First-principles data

compound  symmetry  theory  result
Cd2PdNpO6  C2/m  DFT (r2SCAN)  electron DOS mass m_de 2.5 mₑ; effective density of states at the conduction band edge at 300 K 1e+20 cm⁻³; separation between the lowest conduction band and the next one of the same spin 0.70 eV; energy of the opposite-spin conduction band minimum above the CBM 0.15 eV; effective mass (holes) 2.9 mₑ; m_h* (DOS) 4.6 mₑ
C₁₄H₁₄Cl₂N₂OZn  P1̄  r²SCAN+rVV10  electron DOS mass m_de 7.4 mₑ; effective density of states at the conduction band edge at 300 K 5.1e+20 cm⁻³; energy separation between the two lowest conduction bands 0.04 eV; effective mass (holes) 2.7 mₑ; m_h* (DOS) 3.7 mₑ; effective DOS N_v (T = 300 K) 1.8e+20 cm⁻³
Cs₂Pa₃ReO₁₂  R3̄m  DFT (r2SCAN)  electron DOS mass m_de 18 mₑ; effective density of states at the conduction band edge at 300 K 1.9e+21 cm⁻³; energy separation between the two lowest conduction bands 0.00 eV; effective mass (holes) 3.0 mₑ; m_h* (DOS) 2.6 mₑ; effective DOS N_v (T = 300 K) 1.1e+20 cm⁻³
Ba3CaTc2N6  P-3m1  DFT (r2SCAN)  electron DOS mass m_de 2.8 mₑ; effective density of states at the conduction band edge at 300 K 1.2e+20 cm⁻³; energy separation between the two lowest conduction bands 0.00 eV; effective mass (holes) 2.1 mₑ; m_h* (DOS) 3.7 mₑ; effective DOS N_v (T = 300 K) 1.8e+20 cm⁻³
KSnS₃  P1̄  r²SCAN+rVV10  electron DOS mass m_de 0.96 mₑ; effective density of states at the conduction band edge at 300 K 2.4e+19 cm⁻³; energy separation between the two lowest conduction bands 0.64 eV; effective mass (holes) 2.1 mₑ; m_h* (DOS) 3.4 mₑ; effective DOS N_v (T = 300 K) 1.6e+20 cm⁻³
Cs₂TiS₃  Cmcm  r²SCAN+rVV10  electron DOS mass m_de 2.8 mₑ; effective density of states at the conduction band edge at 300 K 1.2e+20 cm⁻³; energy separation between the two lowest conduction bands 0.71 eV; effective mass (holes) 0.88 mₑ; m_h* (DOS) 3.6 mₑ; effective DOS N_v (T = 300 K) 1.7e+20 cm⁻³
Tl₃PuF₇  Cm  DFT (r2SCAN)  electron DOS mass m_de 18 mₑ; effective density of states at the conduction band edge at 300 K 1.8e+21 cm⁻³; separation between the lowest conduction band and the next one of the same spin 0.14 eV; energy of the opposite-spin conduction band minimum above the CBM 0.91 eV; effective mass (holes) 17 mₑ; m_h* (DOS) 10 mₑ
Fr2Cd2S3  C2/m  r²SCAN+rVV10  electron DOS mass m_de 0.24 mₑ; effective density of states at the conduction band edge at 300 K 3e+18 cm⁻³; energy separation between the two lowest conduction bands 1.51 eV; effective mass (holes) 1.7 mₑ; m_h* (DOS) 3.2 mₑ; effective DOS N_v (T = 300 K) 1.4e+20 cm⁻³
Ca₃GeBr₈  R3̄m  r²SCAN+rVV10  electron DOS mass m_de 0.78 mₑ; effective density of states at the conduction band edge at 300 K 1.7e+19 cm⁻³; energy separation between the two lowest conduction bands 0.78 eV; effective mass (holes) 1.8 mₑ; m_h* (DOS) 6.6 mₑ; effective DOS N_v (T = 300 K) 4.3e+20 cm⁻³
CrVCl₄  C2/c  r²SCAN+U  electron DOS mass m_de 4.1 mₑ; effective density of states at the conduction band edge at 300 K 2.1e+20 cm⁻³; separation between the lowest conduction band and the next one of the same spin 1.38 eV; effective mass (holes) 5.3 mₑ; m_h* (DOS) 8.6 mₑ; effective DOS N_v (T = 300 K) 6.4e+20 cm⁻³
Sr2AgCuS2F2  P-4m2  DFT (r2SCAN)  electron DOS mass m_de 0.39 mₑ; effective density of states at the conduction band edge at 300 K 6e+18 cm⁻³; energy separation between the two lowest conduction bands 1.65 eV; effective mass (holes) 1.5 mₑ; m_h* (DOS) 4.6 mₑ; effective DOS N_v (T = 300 K) 2.5e+20 cm⁻³
Tl₃La₂NpTe₆  C2/m  r²SCAN+rVV10  electron DOS mass m_de 2.5 mₑ; effective density of states at the conduction band edge at 300 K 9.8e+19 cm⁻³; separation between the lowest conduction band and the next one of the same spin 0.03 eV; effective mass (holes) 0.34 mₑ; m_h* (DOS) 0.33 mₑ; effective DOS N_v (T = 300 K) 4.7e+18 cm⁻³
SrB₂S₄  I4/m  DFT (r2SCAN)  electron DOS mass m_de 0.77 mₑ; effective density of states at the conduction band edge at 300 K 1.7e+19 cm⁻³; energy separation between the two lowest conduction bands 0.22 eV; effective mass (holes) 1.1 mₑ; m_h* (DOS) 2.9 mₑ; effective DOS N_v (T = 300 K) 1.2e+20 cm⁻³
C₄H₁₂Cl₄S₂Sn  P2₁/c  r²SCAN+rVV10  electron DOS mass m_de 2.0 mₑ; effective density of states at the conduction band edge at 300 K 7.2e+19 cm⁻³; energy separation between the two lowest conduction bands 0.26 eV; effective mass (holes) 2.2 mₑ; m_h* (DOS) 2.1 mₑ; effective DOS N_v (T = 300 K) 7.7e+19 cm⁻³
Eu₂GeSe₄  P2₁/m  r²SCAN+rVV10  electron DOS mass m_de 0.87 mₑ; effective density of states at the conduction band edge at 300 K 2e+19 cm⁻³; separation between the lowest conduction band and the next one of the same spin 0.00 eV; energy of the opposite-spin conduction band minimum above the CBM 0.04 eV; m_h* (DOS) 14 mₑ; effective DOS N_v (T = 300 K) 1.3e+21 cm⁻³
Hf₂N₂S  P6₃/mmc  DFT (r2SCAN)  electron DOS mass m_de 0.75 mₑ; effective density of states at the conduction band edge at 300 K 1.6e+19 cm⁻³; energy separation between the two lowest conduction bands 0.43 eV; effective mass (holes) 0.48 mₑ; m_h* (DOS) 0.48 mₑ; effective DOS N_v (T = 300 K) 8.3e+18 cm⁻³